DFT results

[transition-state theory on ωB97M-V//r2SCAN+rVV10] amorphous HfO2 with 6.7 OH/nm², reaction O-[C6H15Si]* + Hf(NMe2)4 → O-Hf(NMe2)3* + [C6H15Si]NMe2 (Hf(NMe2)4 = tetrakis(dimethylamido)hafnium) at a full inhibitor layer of butyl(dimethylamino)dimethylsilane (bound by SiMe2(nBu)(NMe2) + H* → SiC6H15* + C2H7N; 2.5 per nm²), less one molecule per cell,, 1.19 nm² cell, gas at 10 Pa (remark: not checked against measurements; from a constrained structure, not a true saddle; one patch of a glass that a learned potential made; with estimated vibrations): log10 of the rate constant from the adsorbed state in s⁻¹ at 250 °C = -4.6
[optB88-vdW//r2SCAN+rVV10] clean TiN (100) facet, MoCl5 adsorbed on a full inhibitor layer of isopropanol (bound by iPrOH → C3H7O* + ½ H2; 5.0 per nm²), 1.78 nm² cell (remark: not checked against measurements; the adsorbed precursor is ionized, so this holds only at about one per cell): energy of molecular adsorption, with negative values meaning bound = -1.99 eV